Computed values

LDA run on InGaNAs(110) (Pmc21, orthorhombic), thickness t = 13.2 Å finished: E_vac − E_CBM = 4.87 eV
GGA-PBEsol run on Fe6NiPtN2 (Fm-3m) finished: electronic DOS in a window of about ±0.4 eV centered on the Fermi energy = 0.995 states/eV per atom, spin polarization P close to the Fermi level = -48.85 %, Hill-averaged shear modulus GH = 103.2 GPa, isotropic Young's modulus in the Voigt–Reuss–Hill (VRH) scheme = 268.7 GPa, maximum zone-centre vibrational frequency of the computational cell = 668.5 1/cm, maximum site-projected spin moment = 2.388 μ_B
r²SCAN run on ScPtSn (P63mc, hexagonal) finished: a = 4.488 angstrom, c lattice constant = 6.933 angstrom, crystal density = 9.853 g/cc, average nearest-neighbor distance = 2.738 angstrom, smallest interatomic separation = 2.682 angstrom
GGA-PBEsol run on Sr3V2AsO7 (Cm, monoclinic), middle one of the dopant pairs (remark: doubtful: the reference from which the result counts may be unsound) finished: pair binding energy (negative = bound) = -0.728 eV
GGA-PBEsol run on Zr8Au (I4/mmm), (100) surface, 19.1 Å film finished: work function = 3.45 eV
r²SCAN run on ordered Sc0.6Ga0.4N (Immm, orthorhombic) finished: E_f = -1.32 eV/atom
r2SCAN+D3(BJ)-ATM run on In3Al2Ga2P2As5 (Cm) finished: CBM effective mass = 0.09 m_0
SevenNet-l3i5 (machine-learned potential) run on Cr2Hf2C3 (R3m, rhombohedral), V_C^× (next to 3 Cr), vs. pure elements, 28 atoms/cell (remark: doubtful: it relaxed to a cell whose proportions differ from the given one's by over 8%) finished: ΔEf = 0.51 eV
r²SCAN run on Cu2CoRhAl7 (C2) finished: crystal density = 5.273 g/cc, average nearest-neighbor distance = 2.426 angstrom, a = 6.069 angstrom, b-axis lattice constant = 7.591 angstrom, c lattice constant = 6.683 angstrom, conventional unit cell angle β = 102.2 deg
HSE06 run on HfTiZnGa(100) (I-4m2, tetragonal), thickness t = 4.1 Å finished: work function = 3.77 eV
OFR2 run on Mg6In2N (P4/mmm, tetragonal), Sn_In, 1 in every 8 substituted finished: electronic DOS in a window of about ±0.4 eV centered on the Fermi energy = 0.325 states/eV per atom
r²SCAN run on NbNi14Zn (P4/mmm, tetragonal), Zn_Ni^× (site 3 of 5), vs. pure elements, 32 atoms/cell finished: ΔEf = -0.38 eV
GGA-PBEsol run on ordered Ba0.5Ca0.5Te2(100) (P4/nbm, tetragonal), thickness t = 10.3 Å finished: calculated minimum direct energy gap = 1.116 eV
LDA run on TiIrCoGe (I-4m2, tetragonal), Ti_Ge^×, cell size N_atoms = 32 (remark: doubtful: the moment doesn't fit the electron count, so bands are partly filled on this k-mesh) finished: net spin magnetic moment per cell = 0.668 μ_B, maximum site-projected spin moment = 0.158 μ_B
GGA-PBEsol run on Ba4SrZn5 (P4/mmm), (110) surface, 11.2 Å film finished: specific surface energy = 0.51 J m⁻²
HSE06 run on sodium tetrathiotantalate (I-42m, tetragonal), Ca_Na (site 1 of 2), 1 in every 15 substituted finished: calculated maximum bandgap in the neighbourhood of the Fermi energy = 3.428 eV, net spin magnetic moment per cell = 1 μ_B, maximum site-projected spin moment = 0.167 μ_B
HSE06 run on Sc4FeGa3(110) (P4/mmm, tetragonal), thickness t = 6.8 Å finished: calculated band gap = 0.00 eV
GGA-PBEsol run on MnV2WO8 (Cmmm, orthorhombic) finished: total magnetic moment per atom = 0.49 Bohr magnetons per atom
HSEsol run on La2PdNiCu (P21/m), (110) surface, 14.1 Å film (remark: doubtful: it includes the strain energy of another functional's geometry) finished: specific surface energy = 1.24 J m⁻²
r²SCAN run on TiCu9 (C2/m, monoclinic) finished: E_f = -0.02 eV/atom
PBEsol+SOC run on HfPtNi4 (F-43m, cubic), Co_Pt, 1 in every 4 substituted (remark: doubtful: the run may have ended in a false, metastable or unconverged electronic or spin state) finished: electronic DOS in a window of about ±0.4 eV centered on the Fermi energy = 1.274 states/eV per atom, net spin magnetic moment per cell = 0.001 μ_B, maximum site-projected spin moment = 0.004 μ_B
r²SCAN run on CdI2-type silicon disulfide, Ir_Si, 1 in every 9 substituted finished: net spin magnetic moment per cell = 0.972 μ_B, maximum site-projected spin moment = 0.344 μ_B
r2SCAN+rVV10 run on Zr5Pb3Sb (P63/mcm, hexagonal), V_Zr^× (7-fold site), vs. pure elements, 36 atoms/cell finished: ΔEf = 1.96 eV
PET-OMat-S (machine-learned potential) run on TaFe(110) (Pm-3m, cubic), thickness t = 6.4 Å finished: specific surface energy = 2.27 J m⁻²